DFT results

When a neutral O self-interstitial in GdNi2O4 (space group I41/a, tetragonal) (28-atom supercell) is calculated with HISS, the M_tot per cell is 32 μ_B and the maximum spin magnetic moment on a single atom is 6.928 μ_B.
We ran PBEsol on Ca2Mg3La (space group P4/mmm, tetragonal) and found that its density of states N(E) averaged over approximately E_F ± 0.2 eV is 1.014 states/eV per atom.
We ran r2SCAN on the (11-20) surface of SnHgS2 (space group R-3m) (5.4 Å film) and found that its average distance from each atom to its closest neighbor is 2.651 Å, its vertical distance between the film's topmost and bottommost nuclei is 4.010 Å and its shortest interatomic distance is 2.342 Å.
We ran PBEsol on Cr3Si-type Ta3Pt and found that its volume per atom is 16.9 Å³/atom.
We ran r²SCAN+SOC on Y2ZrZn3(10-10) (space group P-3m1, trigonal) (16.8 Å thick film) and found that its work function Φ is 3.11 eV.
When the (010) surface of MgBeCd2Te4 (space group Cm) (11.0 Å film) is calculated with r2SCAN, the ionization potential (IP) is 5.63 eV.
When S substituting for O (next to 1 Bi and 2 Ga) in GaBiO4 (space group Cmmm) (1 in 16) is calculated with r2SCAN (remark: doubtful: the result may have an error that comes from the set-up or the analysis), the average nearest-neighbor distance at the 3-coordinate dopant site is 2.353 Å.
We ran r²SCAN+rVV10 on Al substituting for In (next to 3 Co, 3 Cu and 3 In) in CoCuIn2 (space group P6/mmm) (1 in 18) and found that its density of states N(E) averaged over approximately E_F ± 0.4 eV is 0.363 states/eV per atom, its spin polarization P close to the Fermi level is -27.61 %, its M_tot per cell is 12.96 μ_B and its maximum spin magnetic moment on a single atom is 1.625 μ_B.
We ran r2SCAN on the (100) surface of BaSrMgAs2 (space group Cmc21) (4.5 Å film) and found that its computed direct band gap is 1.253 eV.
When Pb replacing In in Cu6InO8 (space group Fm-3m, cubic) (substituted fraction x = 1/4) is calculated with rMS-RPBEl, the density of states N(E) averaged over approximately E_F ± 0.4 eV is 0.426 states/eV per atom.
When neutral Ni on the Si site in ZrNi5Si (space group P4/mmm, tetragonal) (28-atom supercell, referenced to the pure elements) is calculated with PBEsol, the formation energy E_f is 2.54 eV.
When a neutral N monovacancy (next to 3 Ga, 1 Sc and 2 Y) in YScGa2N4 (space group P2/m, monoclinic) (32-atom supercell, referenced to the pure elements) is calculated with PET-OMat-S+D3(BJ) (machine-learned potential), the formation energy E_f is 2.72 eV.